crystal & space group & case & functional & result & measured \\
\hline
Ga$_{3}$P$_{2}$As & P3m1 & aluminum on the gallium site (AlGa) (next to 4 P), 1 in 12 & MS2 & calculated largest energy gap near the Fermi level 1.606 eV; calculated energy gap between occupied and unoccupied states 1.606 eV & - \\
PbMnI4 & R-3m & Cl substituting for I (next to 3 Mn), 1 in 16 & HSEsol & calculated largest energy gap near the Fermi level 2.826 eV; calculated energy gap between occupied and unoccupied states 2.826 eV; cell spin magnetic moment 20 μB; max. atomic spin moment m$_{s}$ 4.626 μB & - \\
wurtzite aluminium arsenide & P6$_{3}$mc & neutral arsenic self-interstitial (As$_\text{i}$), 36-atom cell & DFT (PBEsol) & calculated largest energy gap near the Fermi level 0.672 eV; calculated energy gap between occupied and unoccupied states 0.000 eV & undoped AlAs (F-43m): band gap = 2.2 eV (298 K) \\
BP & I-4m2 & neutral P-on-B antisite, under +1.5% of biaxial strain in the (001) plane, 32-atom cell & GFN1-xTB (tight binding) & calculated largest energy gap near the Fermi level 0.704 eV; calculated energy gap between occupied and unoccupied states 0.000 eV & undoped BP (F-43m): band gap = 2.1 eV (indirect) \\